Calculated properties

With hybrid DFT (HSE06), we obtain for C_S point defect in suspended monolayer 2H-WS₂ (remark: such sites, shapes and spins missed their lab check) an overall spin moment when the charge is 0 of 0.0 μ_B, a distance from C to the nearest W atom, charge state q = 0 of 2.02 Å, a Bader charge of C for the defect in charge state 0 of -1.02 e, an overall spin moment when the charge is -1 of 1 μ_B, a distance from C to the nearest W atom, charge state q = -1 of 2.05 Å and a Bader charge of C for the defect in charge state -1 of -1.07 e.

Calculations on aniline adsorbed on bare Pt(111) (coverage 0.94 per nm², intact) with vdW-DF2 yield a minimum C-Pt distance between adsorbate C and surface Pt of 2.26 Å.

With ωB97M-V/SMD//B3LYP-D4 with no outer waters, we obtain for the aqueous [SnCl(OH)(H₂O)₂] complex (disphenoidal geometry, multiplicity 1) a HOMO energy of -8.974 eV, a lowest unoccupied MO energy (orbital may be spatially diffuse) of 0.716 eV, a continuum-model energy of solvation of -111.3 kJ/mol and a molecular electric dipole moment of 8.83 D.

Calculations on a Si atom (in CH3Cl2Si; bonded to C and 2 Cl, and to O of the surface) of reacted SiMeCl3 (split into CH3Cl2Si (on O) and Cl (with no bond to the surface)) on a-Al₂O₃ with OH coverage of 7.2 nm⁻² (coverage 0.90 × 10¹⁴ cm⁻²) with r2SCAN ΔSCF on r2SCAN+rVV10 geometries (remark: its lab check passed, but had no case like this; one small patch, and a learned potential made the glass; the surface is metastable, as it has a lower form; other products may be lower) yield a Si 2p3/2 binding energy (referenced to the vacuum level of the adsorbate-free surface, calibrated to one measured line) of 107.62 eV.

With optB88-vdW//r2SCAN+rVV10, we obtain for the reaction C2H5O* → C2H4 + OH* at a full inhibitor layer of ethanol (bound by EtOH + OH* → C2H5O* + H2O; 5.6 per nm²) on Cu₂O(100) surface bearing 5.6 bridging OH groups per nm², representing the native oxide of copper (slab cell with a surface area of 1.43 nm²) (remark: r2SCAN+rVV10 missed its lab check on layers' densities and losses) a barrier height of 2.49 eV, a ΔE_rxn to the adsorbed products of 0.58 eV, an energy change of reaction, with the gaseous product released from the surface of 0.93 eV and a by-product desorption energy of 0.35 eV.

Calculations on the etch step (*Si)2(*SiH)SiF + HF(g) → (*Si)(*SiH)SiF2 + *SiH (HF breaking the Si-Si back bond; biaxially strained by -2%) on hydrogen-passivated Si(100)-2×1 surface with one hydrogen atom on each dimer atom (1.14 nm² slab model) with RPBE//r2SCAN+rVV10 (remark: not checked against measurements) yield an adsorption energy ΔE_ads of the unreacted species (more negative = more strongly bound) of -0.04 eV and an energy change on forming the product from the separated reactants of -0.28 eV.

Calculations on complex of one oxygen vacancy and 2 fluorine atoms near the a-Al₂O₃/a-InGaZnO₄ interface (depth in a-InGaZnO₄ = 0.7 Å, relative to interface 2) with HISS (remark: one site in one model; a lower structure may be missing; not checked against measurements) yield a reaction energy of passivation with F₂ as the atomic reservoir, EF at midgap of amorphous InGaZnO₄ (negative if exothermic) of -6.21 eV and a passivation reaction energy ΔE (reactants 2 HF, product H₂, negative if exothermic), EF at amorphous InGaZnO₄ midgap of -0.12 eV.

Calculations on an arsenic-for-tungsten substitution (As_W) in 2H-WSe₂ (P6₃/mmc) with r2SCAN+rVV10 (remark: this charge state isn't settled) yield a net atomic charge of As from Bader analysis, defect charge state -2 of 0.43 e.

Calculations on the nitrogen–hydrogen complex (N_C–Hᵢ) in C (Fd3̄m) (charge 0, C3v symmetry, local vibrational mode: the highest of 2, mainly a stretch of C-H) with HSE06 at r2SCAN's lattice yield a harmonic frequency ω of 3402 cm⁻¹.

Calculations on the arsenic–gallium complex (As_Si–Ga_Si) in low quartz (SiO₂) (charge 0, atom: O with 1 As at 1.65 Å and 1 Ga at 1.89 Å, 1.6 Å from the defect) with DFT (r2SCAN) yield a ground-state Bader charge of O of -1.15 e and a Bader charge difference Δq of O (defective minus pristine crystal) of 0.48 e.

With PBEsol on HSE06 geometries, we obtain for a carbon-for-aluminum substitution (C_Al) in wurtzite AlN (P6₃mc) (charge -2, spin 1/2, about Cs symmetry, nucleus: Al with 4 N at 1.86 to 1.90 Å, 2.95 Å from the atom with the most spin, mean of 2 alike) (remark: this charge is never the stable one; the isotropic part lacks core polarization) a ²⁷Al isotropic hyperfine coupling constant of 20.1 MHz and a b(²⁷Al) = (A∥ − A_iso)/2 of 2.16 MHz.

Calculations on the reaction Si-O + HCl → Si-Cl + H-O of one molecule with one Si-O bond in organosilicate glass (SiCOH) with one methyl group to three Si (modelled as Si30C10O55H30) (at one 1.65 Å bond picked for a low transition state, with the attacked Si bonded to 3 O and 1 C, and the leaving O to 2 Si at an angle of 122° to the bond) with r2SCAN on r2SCAN+rVV10 geometries (remark: barely checked against measurements; the glass is a bond-switching model; probably about 0.2 eV too low, to judge by coupled cluster on molecules) yield a transition state energy ETS (referenced to the free gas and pristine glass) of 1.03 eV and a ΔE‡ relative to the molecule's lowest minimum beside the bond of 1.25 eV.